* Cd4Se3S (P-43m): PBEsol+D3(BJ) highest Γ-point phonon frequency of the simulation cell 272.4 cm^-1, mixing enthalpy with respect to F-43m CdSe and F-43m CdS 3.713 meV/atom
* TiGeSi2N4O2 (P1): DFT-PBEsol highest Γ-point phonon frequency of the simulation cell 977.4 cm^-1, mixing enthalpy with respect to Cc GeSiN2O and Cc TiSiN2O 9.891 meV/atom
* Cs2PdHgI6 (I4/mmm): SevenNet-0 (machine-learned potential) highest Γ-point phonon frequency of the simulation cell 169.4 cm^-1
* NaLiBi2O6 (R32): DFT (r2SCAN) highest Γ-point phonon frequency of the simulation cell 667.0 cm^-1
* Ge2Bi2S2Te3 (Cm): SevenNet-0 (machine-learned potential) highest Γ-point phonon frequency of the simulation cell 243.0 cm^-1
* zinc-blende copper monobromide: GFN1-xTB (tight binding) highest Γ-point phonon frequency of the simulation cell 178.9 cm^-1
* Ca3AsPO8 (R3m): DFT-PBEsol highest Γ-point phonon frequency of the simulation cell 1026 cm^-1
* AlIn2GaP3As (Cm): DFT-PBE highest Γ-point phonon frequency of the simulation cell 407.4 cm^-1, mixing enthalpy with respect to Cm In3GaP3As and Cm Al3GaP3As 0.966 meV/atom
* rock-salt caesium fluoride: DFT-PBEsol highest Γ-point phonon frequency of the simulation cell 128.6 cm^-1
* BaSrF4 (P4/mmm): PET-MAD-S 1.6+D3(BJ) (machine-learned potential) highest Γ-point phonon frequency of the simulation cell 343.8 cm^-1, mixing enthalpy with respect to Fm-3m BaF2 and Fm-3m SrF2 17.27 meV/atom
* MoO3 (P4/nmm): DFT-PBE highest Γ-point phonon frequency of the simulation cell 964.2 cm^-1
* aluminium nitride, isolated sheet: revPBE highest Γ-point phonon frequency of the simulation cell 855.6 cm^-1
* zinc-blende scandium(III) nitride: DFT (LDA) highest Γ-point phonon frequency of the simulation cell 622.7 cm^-1
* Zn2CdSb2P4 (P-42m): SevenNet-0 (machine-learned potential) highest Γ-point phonon frequency of the simulation cell 259.9 cm^-1
* CsKCl2 (P4/mmm): DFT-PBE highest Γ-point phonon frequency of the simulation cell 137.7 cm^-1
* Mg6Zn5In (Imm2): PET-MAD-S 1.6 (machine-learned potential) highest Γ-point phonon frequency of the simulation cell 285.6 cm^-1
* In4PSbAs2 (Pmm2): DFT-PBEsol highest Γ-point phonon frequency of the simulation cell 301.2 cm^-1, mixing enthalpy with respect to Pmm2 In4PSb3 and Pmm2 In4PAs3 5.842 meV/atom
* MgCdB4H16 (Cmm2): PET-OMat-S+D3(BJ) (machine-learned potential) highest Γ-point phonon frequency of the simulation cell 2508 cm^-1
* Cd2SeS (P-4m2): Stillinger-Weber (force field) highest Γ-point phonon frequency of the simulation cell 368.2 cm^-1, mixing enthalpy with respect to F-43m CdSe and F-43m CdS 5.056 meV/atom
* rock-salt sodium bromide (Fm-3m): DFT-PBEsol highest Γ-point phonon frequency of the simulation cell 151.1 cm^-1
* Na4ScNbN4 (P2/m): PET-OMat-S (machine-learned potential) highest Γ-point phonon frequency of the simulation cell 595.6 cm^-1
* TiGeAs2O (P21): DFT-PBE highest Γ-point phonon frequency of the simulation cell 705.2 cm^-1, direction-averaged hole mass mh (harmonic mean) 1.014 m0
* Zr2TiSi3O12 (P2): MACE-MPA-0+D3(BJ) (machine-learned potential) highest Γ-point phonon frequency of the simulation cell 988.1 cm^-1
* B1 yttrium(III) nitride: PET-MAD-S 1.6 (machine-learned potential) highest Γ-point phonon frequency of the simulation cell 434.7 cm^-1